Simulation summary

| Compound | Space group | Case | Theory | Remark | Result |
|---|---|---|---|---|---|
| HZO | Pc, #7 | N_O-N_O, polar orthorhombic phase, Hf and Zr in alternate (001) planes, charge +1, spin 1/2, on the O site with 1 Hf and 2 Zr at a mean 2.11 Å and the O site with 1 Hf and 2 Zr at a mean 2.11 Å, about C1 symmetry, nucleus: N with 1 N at 1.36 Å, 2 Zr at 2.19 to 2.20 Å and 2 Hf at 2.34 to 2.90 Å, part of the defect, 1.36 Å from the atom with the most spin | DD-PBE0 on HSE06 geometries | - | isotropic hyperfine parameter A_iso of ¹⁴N 4.25 MHz; axial part b of the ¹⁴N hyperfine interaction (A∥ = a_iso + 2b) 15.0 MHz; CQ(¹⁴N) -3.38 MHz; N↑ − N↓ in the atom's Voronoi cell 0.293 electrons |
| the aqueous cleavage of the Si-O bond of Si(OSiH3)2(O⁻)-OSiH3 (a cluster model of SiO2 in an alkali) by water (helped by H3PO4) | - | 3 further explicit waters, etchant at 1 mol/L, associative path | ωB97M-V/SMD//B3LYP-D4 | this method missed its lab check | electronic energy change on forming the reactant complex from the isolated reactants -116.8 kJ/mol; electronic energy of transition state 1 (silicon–oxygen bond formation) referenced to the infinitely separated reactants -85.5 kJ/mol; electronic energy of the first intermediate (adduct) relative to the separated reactants -78.2 kJ/mol; electronic energy of TS2 (H transfer) relative to the separated reactants -68.8 kJ/mol; electronic energy of the second intermediate (adduct) relative to the isolated reactants -80.0 kJ/mol; electronic energy ΔE of the third TS (transfer of H) measured from the isolated reactants -71.0 kJ/mol |